Calculated properties

Si dangling bond (backed by two Ge and one Si) with Sb in place of the Si near the interface of HfO2/SiO2 on Si0.75Ge0.25(001) strained to Si, 0.6 Å into the Si0.75Ge0.25 from interface 4, the lower (001) face of Si0.75Ge0.25 against SiO2 by r2SCAN (remark: one site in one model; shallow levels aren't counted) → q (E_VBM ≤ EF ≤ E_CBM, Si0.75Ge0.25) 0.00 e